{"compound": "RhCu5", "space_group": "Cmmm", "system": "(100) surface, 7.3 Å film", "method": "PBEsol", "remark": "doubtful", "density of states within about 0.2 eV of the Fermi level [states/eV per atom]": 0.629}
{"compound": "HfZr₃Al₂C₂", "space_group": "P3m1", "system": "neutral point defect Alᵢ, 32-atom cell, from the pure elements", "method": "LDA", "remark": "doubtful: it includes the strain energy of another functional's geometry", "formation energy [eV]": -1.17}
{"compound": "Ca₃Pd₂In₃Ge", "space_group": "P6̄2m", "system": "(101̄0) facet, 19.7 Å film", "method": "PBEsol", "calculated band gap [eV]": 0.00}
{"compound": "CsRb₂TcO₄", "space_group": "I4̄2m", "method": "PBEsol", "electron effective mass [m_e]": 1.13}
{"compound": "zinc-blende GaAs", "space_group": "F-43m", "system": "Sb substituting for Ga, 12.5% Sb", "method": "PBE0", "calculated gap between filled and empty levels [eV]": 0.000}
{"compound": "MgIn₅Se₈", "space_group": "I4̄m2", "system": "neutral point defect V_In (6-fold site), 28-atom cell", "method": "LDA", "density of states within about 0.4 eV of the Fermi level [states/eV per atom]": 0.423}
{"compound": "HfZr4CN4", "space_group": "Imm2", "system": "(010) surface, 9.1 Å film", "method": "r2SCAN", "density of states within about 0.2 eV of the Fermi level [states/eV per atom]": 0.309}
{"compound": "BaIn₃Bi", "space_group": "I4mm", "method": "PBEsol", "lowest optical phonon at the zone centre (negative if imaginary) [cm⁻¹]": 23.32}
{"compound": "VPd₃Cu₂", "system": "(101)-oriented film, about 13 Å thick ({301} on the underlying tetragonal axes)", "method": "mBEEF", "density of states within about 0.2 eV of the Fermi level [states/eV per atom]": 0.694}
{"compound": "CsRbOsO₄", "space_group": "I4̄", "method": "CAM-B3LYP", "calculated widest gap near the Fermi level [eV]": 5.861, "calculated gap between filled and empty levels [eV]": 5.861}
{"compound": "RhTeBr", "space_group": "C2/m", "system": "2D sheet, 2 layers", "method": "HISS+SOC", "electron effective mass [m_e]": 0.34}
{"compound": "AuSiAs", "space_group": "P1", "system": "Bi substituting for Si (site 2 of 2), 1 in 12", "method": "mBEEF", "remark": "doubtful: it includes the strain energy of another functional's geometry", "substitution energy [eV]": 1.30}